First-principles data

ZrTaCSn [P-3m1] | GGA-PBEsol | B0 158 GPa
Y2Rh2Zn [Immm, no. 71], (010) surface plane, 11.6 Å film | GGA-PBEsol | density of states within about 0.2 eV of the Fermi energy 0.568 states/eV per atom
La6In2Al [P-62m, no. 189], (10-10) surface plane, 7.3 Å film | r2SCAN+SOC | surface energy σ 0.88 J/m2
ordered AlAs0.75Sb0.25 [P3m1, no. 156], neutral antisite Al on the As sublattice (AlAs) (site 4 of 6), 64-atom cell, from the pure elements | PET-MAD-S 1.6+D3(BJ) (machine-learned potential) | defect formation energy 4.28 eV
lithium azide (LiN3), (010) surface plane, 9.9 Å film | GGA-PBEsol | surface energy σ 0.20 J/m2
ordered Cd0.25Zn0.75Se0.5Te0.5 [P3m1, no. 156], (11-20) surface plane, 8.4 Å film | HISS | IP 6.26 eV
YCo2Ga2 [P4/nmm], (100) surface, 6.0 Å film | r²SCAN (remark: doubtful: it includes the strain energy of another functional's geometry) | surface energy σ 1.70 J/m2
MoPt3Pd3 [P6_3/m, no. 176] | PET-OMAD-S (machine-learned potential) | E_f -0.21 eV atom⁻¹
AuCu5Zn2 [Pbam] | HISS | density of states within about 0.4 eV of the Fermi energy 0.204 states/eV per atom
tetragonal zirconium oxysulfide | HSE06+D3 | theoretical band gap 1.58 eV
TaW3S2Se6 [P-6m2, no. 187] | r²SCAN (remark: doubtful: it includes the strain energy of another functional's geometry) | E_f -0.75 eV atom⁻¹
HfSnSSe3 [Pm], sheet, 1 layer | r2SCAN+D3(BJ) | conduction band minimum below the vacuum level 6.11 eV
GdNiAl [P-62m, no. 189], (10-10) surface plane, 11.8 Å film | HISS | theoretical band gap 0.00 eV
zinc aluminum selenide [I-42m, no. 121], (101) surface plane, 14.6 Å film | r²SCAN | surface energy σ 0.60 J/m2
Na2ZrF6 [P-31m] | GGA-PBEsol | length of lattice vector a 5.514 angstrom | c-axis length 4.808 angstrom
ordered InP0.5Sb0.5 [Ima2, no. 46] | PET-MAD-S 1.6 (machine-learned potential) | G_VRH 23.15 GPa | VRH Young's modulus 60.43 GPa | Poisson's ratio (Voigt–Reuss–Hill average) 0.305 | empirically estimated Vickers hardness 3.496 GPa | longitudinal sound speed in the polycrystalline material 3.955 km s⁻¹ | aggregate shear-wave velocity VS 2.096 km s⁻¹
Ta6W5Mo [Immm, no. 71], neutral vacancy on the Ta sublattice (VTa) (next to 2 Mo and 6 W), 24-atom cell | optB88-vdW | density of states within about 0.4 eV of the Fermi energy 0.837 states/eV per atom
MgYPd5As2 [P4/mmm, no. 123] | MACE-MPA-0 (machine-learned potential) | elastic constant C44 14.53 GPa | highest Γ-point phonon frequency of the simulation cell 214.6 cm-1 | Poisson's ratio (Voigt–Reuss–Hill average) 0.399 | longitudinal sound speed in the polycrystalline material 3.952 km s⁻¹ | aggregate shear-wave velocity VS 1.618 km s⁻¹ | elastic-constant Debye temperature TD 211.2 K
ordered Ba1.5Ca0.5Mg [P4/mmm, no. 123] | HSE | density of states within about 0.4 eV of the Fermi energy 0.939 states/eV per atom
Ca5Zn4Ge [P4/mmm, no. 123], (110) surface plane, 7.6 Å film | GGA-PBEsol | density of states within about 0.2 eV of the Fermi energy 0.735 states/eV per atom
BSiPN4 [R3, no. 146] | AM05 | theoretical max. energy gap near EF 4.143 eV | theoretical gap between the highest occupied and lowest unoccupied levels 4.143 eV
CrRh2 [Cmcm, no. 63] | r²SCAN | density of states within about 0.2 eV of the Fermi energy 0.852 states/eV per atom
Sr2TeBr2 [R-3m], sheet, 2 layers | r²SCAN | IP 6.12 eV
TiWNi2Si2 [P21/m], (010) surface, 9.0 Å film | OFR2 | E_vac − EF 4.60 eV